Calculated properties

The point defect Ni_{Ge}⁰ in Ni₅Ge₂ (Cccm, no. 66) (28-atom supercell) was studied in vdW-DF2, where its density of electronic states g(E) within roughly 0.4 eV on either side of the Fermi level equals 0.914 states/eV per atom.

Within GGA-PBEsol, Ca2Ir5B4 (Fmmm) is found to have a density of electronic states g(E) within roughly 0.4 eV on either side of the Fermi level of 0.340 states/eV per atom.

Ba2V2O5 (P4/mmm) was studied in r²SCAN, where its density of electronic states g(E) within roughly 0.4 eV on either side of the Fermi level equals 0.538 states/eV per atom.

The point defect v_{Ta}⁰ in ordered Ba₀.₅Ca₀.₅TaO₃ (P4/mmm, no. 123) (40-atom supercell) was studied in r²SCAN+D3(BJ)+SOC, where its density of electronic states g(E) within roughly 0.4 eV on either side of the Fermi level equals 0.134 states/eV per atom.

Fe₇Co₅Ni₂ (P4/mmm, no. 123) was studied in LDA (VWN), where its density of electronic states g(E) within roughly 0.4 eV on either side of the Fermi level equals 1.153 states/eV per atom, its spin polarization near EF equals -71.95 % and its maximum site-projected spin moment equals 2.699 Bohr magnetons.

Within GGA-PBEsol, the point defect Ni_{Pd} (next to 6 Sn and 3 Y) in YPdSn (P31m, no. 157) (1 of 9 replaced) is found to have a density of electronic states g(E) within roughly 0.4 eV on either side of the Fermi level of 0.399 states/eV per atom.

The point defect Mg_{P}⁰ in SrMgPd₅P₂ (P4/mmm, no. 123) (36-atom supercell) was studied in GGA-PBEsol, where its density of electronic states g(E) within roughly 0.4 eV on either side of the Fermi level equals 0.357 states/eV per atom.

The point defect Ta_{Nb} in A15 Nb₃Ge (1 of 24 replaced) was studied in GGA-PBEsol, where its density of electronic states g(E) within roughly 0.4 eV on either side of the Fermi level equals 1.092 states/eV per atom.

The point defect Ag_{Cu} in Ba₂Pd₆CuP (R3̄m, no. 166) (1 of 4 replaced) was studied in GGA-PBEsol, where its density of electronic states g(E) within roughly 0.4 eV on either side of the Fermi level equals 0.398 states/eV per atom.

Within HSE, Ba₃Ag₇In₂ (R3̄m, no. 166) is found to have a density of electronic states g(E) within roughly 0.4 eV on either side of the Fermi level of 0.436 states/eV per atom.

Within GGA-PBEsol, the point defect W_{Nb} in Ti₃Ta₄NbC₄ (P3m1, no. 156) (1 of 4 replaced) is found to have a density of electronic states g(E) within roughly 0.4 eV on either side of the Fermi level of 0.643 states/eV per atom.

Within r²SCAN, the point defect Ag_{In} (next to 11 Au and 1 In) in Au₈In₃ (C2/m, no. 12) (1 of 9 replaced) is found to have a density of electronic states g(E) within roughly 0.4 eV on either side of the Fermi level of 0.267 states/eV per atom.